* Ru2PtNi (space group Cm), (010) surface, 4.0 Å film: GGA-PBE vacuum work function 4.4 eV
* LaIn3 (space group Pm-3m), (111) surface, 10.9 Å film: LDA vacuum work function 3.8 eV
* TaB, slab model of the (110) surface, about 11 Å thick, with Hf for the outermost Ta: GGA-PBEsol vacuum work function 3.8 eV
* trigonal FeI₂ (space group P3̄m1), 2D sheet, 1 layer: r²SCAN vacuum work function 5.1 eV
* orthorhombic ordered Ta₀.₅Nb₀.₅WMo (space group Amm2), (010) surface, 6.8 Å film: GGA-PBE vacuum work function 4.8 eV
* ZrN (space group P63/mmc), (10-10) surface, 5.5 Å film: WC vacuum work function 2.7 eV; vs experimental value: ZrN (Fm-3m): work function = 3.9 eV
* BP, slab model of the (110) surface, about 10 Å thick, with Sb for the outermost P: WC vacuum work function 4.1 eV
* Al4Te2SeS, P substituting for S in a sheet, 1 in 4: LDA (remark: doubtful) vacuum work function 5.1 eV